## amorphous 1:3:6 indium-gallium-zinc oxide, Zn atom (bonded to 4 O; 2.66 Å from the defect) at an O vacancy holding two H (charge +2; as one H on metal and a hydroxyl; the missing O was bonded to 3 In and 1 Zn; nearest metals In at 2.2 Å, In at 2.4 Å, Zn at 2.5 Å, In at 3.1 Å and In at 3.2 Å)
r²SCAN results
remark: not checked against measurements; a learned potential made the glass; without the cell's charged background, about 0.2 eV higher per unit of positive charge; with the core hole its sign may differ
initial-state Zn 1s binding energy relative to the average for zinc in the defect-free film: -0.30 eV
initial-state contribution to the Zn 1s binding energy shift, referenced to the same atom with no defect present: 0.03 eV